DFT results

## a-InGaZnO4 model prepared by cooling at 270 K/ps, Zn atom (neighbours O at 1.89, 1.90, 1.95 and 2.27 Å; nearest metal Zn at 2.97 Å; 2.9 Å from the defect) at interstitial H (charge +1; as a hydroxyl; nearest metals Ga at 2.4 Å, Zn at 2.5 Å, Zn at 2.6 Å, In at 2.9 Å and Zn at 2.9 Å)
r2SCAN meta-GGA results
remark: not checked against measurements; a learned potential made the glass; includes a lasting rearrangement of the glass; without the cell's charged background, about 0.2 eV higher per unit of positive charge; with the core hole its sign may differ
initial-state Zn 1s binding-energy shift (relative to its element's mean in the defect-free film): 0.25 eV
initial-state Zn 1s binding-energy shift (relative to the same atom without the defect): 0.34 eV